Simulation summary

compound  symmetry  system  theory  remark  ¹⁷O isotropic hyperfine coupling constant [MHz]  anisotropic ¹⁷O hyperfine coupling constant b (A∥ = a + 2b) [MHz]
HfZrO4  No. 7  oxygen–hafnium divacancy (V(O)–V(Hf)), polar orthorhombic phase, Hf and Zr in alternate (001) planes, charge -3, spin 1/2, on the O site with 2 Hf and 1 Zr at a mean 2.11 Å, about C1 symmetry, nucleus: O with 2 Hf at 2.11 to 2.24 Å and 2 Zr at 2.13 to 2.28 Å, 2.28 Å from the atom with the most spin  r2SCAN on HSE06 geometries  in a test radical the isotropic part was over 25% off the all-electron value  -17.1  -1.66